DFT results

Task: estimate the PBE0-D3(BJ) on r2SCAN+rVV10 geometries result for the reaction Al-O + H2S → Al-SH + H-O of one molecule with one Al-O bond in vitreous LaAlO3 (at one 1.8 Å bond picked for a low transition state and for a low product, with the attacked Al bonded to 4 O, and the leaving O to 1 Al and 2 La at angles of 105° and 107° to the bond) (remark: a learned potential made the glass; the molecule falls apart with no barrier; the attacked bond doesn't fully break).
Answer: theoretical zone-center band gap of the reacted supercell 5.77 eV

Q: What does PBE0-D3(BJ) on r2SCAN+rVV10 geometries give for the reaction Ge-Se + H2S → Ge-SH + H-Se of one molecule with one Ge-Se bond in vitreous GeSe2 (for one 2.44 Å Ge–Se bond chosen for its low-energy transition state, attacked Ge coordinated by 2 Se, leaving Se by 2 Ge, Ge–Se–Ge angle 94°) (remark: a learned potential made the glass)?
A: The theoretical band gap at Γ of the host cell before the molecule is added is 2.39 eV and the theoretical reactant-state energy gap of the cell at the Gamma point (molecule alongside) is 2.39 eV.

Task: estimate the r2SCAN+rVV10 result for the reaction La-O + HBr → La-Br + H-O of one molecule with one La-O bond in amorphous La2Si2O7 (at one 2.41 Å bond picked for a low transition state, with the attacked La bonded to 7 O, and the leaving O to 1 Si and 2 La at angles of 97° and 121° to the bond) (remark: a learned potential made the glass; the molecule falls apart with no barrier; the attacked bond doesn't fully break).
Answer: theoretical zone-center band gap of the reacted supercell 4.69 eV

Task: estimate the PBE0-D3(BJ) on r2SCAN+rVV10 geometries result for the reaction Zn-O + NH3 → Zn-NH2 + H-O of one molecule with one Zn-O bond in vitreous InGaZnO4 (for cleavage of one typical 2.01 Å bond between the Zn under attack (bound to 4 O) and the departing O (bound to 2 Zn and 2 In, at 107°, 118° and 127° to that bond)) (remark: a learned potential made the glass; the molecule falls apart with next to no barrier).
Answer: theoretical zone-center band gap of the reacted supercell 3.33 eV

Q: What does PBE0-D3(BJ) on r2SCAN+rVV10 geometries give for the reaction Hf-O + HF → Hf-F + H-O of one molecule with one Hf-O bond in vitreous La2Hf2O7 (at one 2.3 Å bond picked as typical, with the attacked Hf bonded to 7 O, and the leaving O to 3 Hf and 2 La at angles of 80°, 93°, 99° and 159° to the bond) (remark: a learned potential made the glass; the molecule falls apart with no barrier; the attacked bond doesn't fully break)?
A: The theoretical zone-center band gap of the reacted supercell is 6.11 eV.

Task: estimate the PBE0-D3(BJ) on r2SCAN+rVV10 geometries result for the reaction Si-Si + HCl → Si-Cl + H-Si of one molecule with one Si-Si bond in non-crystalline SiOₓ of composition x = 1.75 (Si40O70 cell) (one 2.3-Å bond chosen because its product lies low, the Si under attack bonded to 3 O and 1 Si, the departing Si to 3 O and 1 Si at 110°, 110° and 111° to that bond) (remark: the glass is a bond-switching model).
Answer: theoretical band gap at Γ of the host cell before the molecule is added 6.37 eV, theoretical reactant-state energy gap of the cell at the Gamma point (molecule alongside) 6.38 eV and theoretical zone-center band gap of the reacted supercell 6.37 eV

Task: estimate the PBE0-D3(BJ) on r2SCAN+rVV10 geometries result for the reaction Si-O + H2S → Si-SH + H-O of one molecule with one Si-O bond in amorphous silicon oxycarbide with 9% C and no H (modelled as Si42C10O64) (at one 1.66 Å bond picked as typical, with the attacked Si bonded to 3 O and 1 C, and the leaving O to 2 Si at an angle of 129° to the bond) (remark: the glass is a bond-switching model; a higher saddle may lie on the way).
Answer: theoretical HOMO–LUMO gap of the transition-state cell at Γ 6.14 eV

Task: estimate the PBE0-D3(BJ) on r2SCAN+rVV10 geometries result for the reaction C=C + NH3 → C(NH2)-CH of one molecule with one C=C bond in hydrogenated amorphous carbon (a-C:H) with 36% H (modelled as C96H54) (at one 1.35 Å bond picked as typical, with the attacked C bonded to 3 C, and the double bond's other C to 1 H and 2 C at angles of 120° and 124° to the bond) (remark: the glass is a bond-switching model).
Answer: theoretical band gap at Γ of the host cell before the molecule is added 3.67 eV, theoretical reactant-state energy gap of the cell at the Gamma point (molecule alongside) 3.69 eV, theoretical HOMO–LUMO gap of the transition-state cell at Γ 2.85 eV and theoretical zone-center band gap of the reacted supercell 3.77 eV

Task: estimate the PBE0-D3(BJ) on r2SCAN+rVV10 geometries result for the reaction Ga-O + HCl → Ga-Cl + H-O of one molecule with one Ga-O bond in amorphous Ga2O3 (at one 1.85 Å bond picked as typical, with the attacked Ga bonded to 4 O, and the leaving O to 3 Ga at angles of 113° and 130° to the bond) (remark: a learned potential made the glass).
Answer: theoretical band gap at Γ of the host cell before the molecule is added 4.38 eV